First-principles data

CH3N(CH3)CH2CH adsorbed on Ni/Si-terminated NiSi(010) (axes b < a < c)
functional: rev-vdW-DF2
shortest bond from adsorbate C to surface Si: 1.96 Å
shortest bond from adsorbate N to surface Ni: 2.09 Å
C-C bond length within the adsorbate: 1.53 Å
longest C-N bond length within the adsorbate: 1.49 Å

CH3CH2CHC adsorbed on Si-terminated CoSi2(111)
functional: rev-vdW-DF2
shortest bond from adsorbate C to surface Si: 1.84 Å
shortest bond from adsorbate C to surface Co: 1.96 Å
longest C-C bond length within the adsorbate: 1.53 Å

CH₃CC* on the Si-terminated hexagonal MoSi₂(101̄1) surface
functional: rev-vdW-DF2
shortest bond from adsorbate C to surface Si: 1.85 Å
shortest bond from adsorbate C to surface Mo: 2.28 Å
longest C-C bond length within the adsorbate: 1.51 Å
C-H bond length within the adsorbate: 1.10 Å

adsorbed HCN on Si-terminated C54-TiSi₂(111)
functional: rev-vdW-DF2
shortest bond from adsorbate C to surface Si: 1.84 Å
shortest bond from adsorbate C to surface Ti: 2.20 Å
shortest bond from adsorbate N to surface Si: 1.77 Å
shortest bond from adsorbate N to surface Ti: 2.09 Å
C-H bond length within the adsorbate: 1.10 Å
C-N bond length within the adsorbate: 1.38 Å